DFT results

[one-shot HSE06 on r2SCAN+rVV10 orbitals and geometries] a free-standing (-111) film of 6 cation layers cut from monoclinic (P21/c) HfO2, with 2 H2O taken up on each face per 44 Å² cell (remark: not checked against measurements): total energy referenced to the bulk monoclinic (P21/c) crystal and isolated H2O molecules at T = 0 K = 51.3 meV per cation